Simulation summary

HSE06 run on an O vacancy near the interface of HfO2 on GaN(0001), 3.5 Å into the amorphous HfO2 from interface 2, the N face, (000-1), of GaN against HfO2, at a site bonded to 4 Hf (remark: one site in one model; includes a wider rearrangement of the stack; a nearby site is lower; a lower state of another sort isn't counted; not converged with the cell's size; a lower structure may be missing; this method missed its lab check) finished: U_eff (q = +1) = -1.50 eV
HISS run on In vacancy near the interface of pseudomorphic In0.5Ga0.5As on InP(001), 0.8 angstroms inside the InP from interface 1, at a site with 2 As and 2 P bonds (remark: one site in one model; a broken-symmetry spin state; the same calculation in HSE06 missed its lab check) finished: U_eff (q = -2) = 0.31 eV
HSE06 (relaxed in HSE06) run on O interstitial defect in a low-density amorphous InGaZnO4 network (5.53 g cm⁻³), site hosting a peroxide anion at net defect charge 0, cation–O distances 1.87 Å (Ga) and 1.95 Å (Zn) for one atom, 1.96 and 2.19 Å (both Zn) for the other (remark: a learned potential made the glass; not checked against measurements, and a related check on crystals missed; one site in one model; includes a lasting rearrangement of the glass; the glass itself moved as HSE06 relaxed it) finished: U_eff = 0.14 eV
TASK run on C vacancy near the interface of Al2O3 on the (0001) face of 4H-SiC, site bound to 4 Si in 4H-SiC, 1.4 Å from interface 1, where its (0001) silicon face meets Al2O3 (remark: one site in one model; the defect moves or rebonds away from this site; the same calculation in HSE06 missed its lab check) finished: U_eff (q = +1) = -0.49 eV, U_eff (q = 0) = 1.61 eV
TASK run on near-interface interstitial H atom in the Al2O3-on-In0.5Ga0.5As(110) stack, 8.0 Å into the In0.5Ga0.5As from interface 2, the lower (110) face of In0.5Ga0.5As against Al2O3, bonded to 1 As at charge +1, bonded to 1 Ga at charge -1 (remark: one site in one model; the same calculation in HSE06 missed its lab check) finished: U_eff (q = 0) = -0.89 eV
HSE06 run on interstitial O near the interface of amorphous Al2O3 on amorphous InGaZn4O7, 4.4 Å into the amorphous Al2O3 from interface 1, bonded to 3 Al at charge +2, bonded to 4 Al at charge -2 (remark: one site in one model; the defect moves or rebonds away from this site; this method missed its lab check) finished: U_eff (q = -1) = -1.49 eV
HISS run on near-interface V_O at the 4H-SiC(1-100)/SiO2 interface, at a depth of 5.5 Å in amorphous SiO2 from interface 1, 2-fold coordinated by Si (remark: one site in one model; the same calculation in HSE06 missed its lab check) finished: U_eff (q = +1) = -0.53 eV
r²SCAN run on H_i near the interfaces of the ZrO2/SiO2/Si(001) stack, 2.4 Å into a-ZrO2 from interface 2 (first SiO2-ZrO2 interface), bonded to 1 O for q = +1, to 2 Zr for q = -1 (remark: one site in one model; the H stays a proton, with its electrons on the stack's own atoms; not converged with the cell's size; the same calculation in HSE06 missed its lab check) finished: U_eff (q = 0) = -1.20 eV
TASK run on O_i near the SiO2/Si0.75Ge0.25(001) interface, Si0.75Ge0.25 coherently strained to Si, 1.8 Å deep in Si0.75Ge0.25 from interface 1, bonded to 2 Si in the 0 charge state and to 2 Si in the -2 state (remark: one site in one model; its rebonding leaves an atom further out short of a bond; the defect moves or rebonds away from this site; its depth differs with its charge; the same calculation in HSE06 missed its lab check) finished: U_eff (q = -1) = -2.62 eV
HISS run on Ga vacancy near the interface between Al2O3 and Ga-terminated GaAs(001), 9.0 Å into the GaAs from interface 2, the lower cation-terminated (001) face of GaAs against Al2O3, at a site bonded to 4 As (remark: one site in one model; the defect moves or rebonds away from this site; not converged with the cell's size; the same calculation in HSE06 missed its lab check) finished: U_eff (q = 0) = -1.13 eV, U_eff (q = -1) = 0.54 eV
r2SCAN+rVV10 run on interstitial O near the interface of amorphous HfO2 on monolayer MoS2, 0.2 Å into the monolayer MoS2 from interface 2, bonded to 1 Hf + 1 S at charge 0, bonded to 1 H + 2 Hf at charge -2 (remark: one site in one model; the defect moves or rebonds away from this site; its depth differs with its charge; the same calculation in HSE06 missed its lab check) finished: U_eff (q = -1) = -0.73 eV